DFT results

We ran DFT (LDA) on a parallel bilayer of GaS in AbbA AbbA stacking (under a vertical pressure of 8 GPa, sites lettered from the bottom, anions in capitals) (remark: not checked against measurements) and found that its stacking energy (enthalpy) relative to AbbA BccB is 397.57 meV per unit cell and its van der Waals gap (distance between facing atomic planes) is 3.073 Å.